Calculated properties

r²SCAN+rVV10 predicts that CdSe [R3m, No. 160] has a rms displacement along one axis at 0 K (Cd) of 0.048 Å and a rms displacement along one axis at 0 K (Se) of 0.046 Å.

r²SCAN+rVV10 predicts that Ba3GeS5 [Pnma, No. 62] has a rms displacement along one axis at 0 K (Ba) of 0.042 Å, a rms displacement along one axis at 0 K (Ge) of 0.040 Å and a rms displacement along one axis at 0 K (S) of 0.058 Å.

r²SCAN predicts that Cd3MgO4 [Cmmm, No. 65] has a rms displacement along one axis at 0 K (Mg) of 0.055 Å, a rms displacement along one axis at 0 K (Cd) of 0.036 Å and a rms displacement along one axis at 0 K (O) of 0.059 Å.

r²SCAN predicts that KNdO3Pd [C2/m, No. 12] has a rms displacement along one axis at 0 K (K) of 0.058 Å, a rms displacement along one axis at 0 K (Nd) of 0.033 Å, a rms displacement along one axis at 0 K (Pd) of 0.033 Å and a rms displacement along one axis at 0 K (O) of 0.059 Å.

r²SCAN predicts that As3RbZn4 [P4/mmm, No. 123] has a rms displacement along one axis at 0 K (Rb) of 0.057 Å, a rms displacement along one axis at 0 K (Zn) of 0.053 Å and a rms displacement along one axis at 0 K (As) of 0.046 Å.

r²SCAN gives ClNSr2 [R-3m, No. 166] a rms displacement along one axis at 0 K (Sr) of 0.041 Å, a rms displacement along one axis at 0 K (N) of 0.064 Å and a rms displacement along one axis at 0 K (Cl) of 0.060 Å.

r²SCAN+U gives FeIn2O4 [I41/amd] a rms displacement along one axis at 0 K (Fe) of 0.046 Å, a rms displacement along one axis at 0 K (In) of 0.033 Å and a rms displacement along one axis at 0 K (O) of 0.054 Å.

r²SCAN gives LaLuO3 [R-3] a rms displacement along one axis at 0 K (La) of 0.034 Å, a rms displacement along one axis at 0 K (Lu) of 0.030 Å and a rms displacement along one axis at 0 K (O) of 0.059 Å.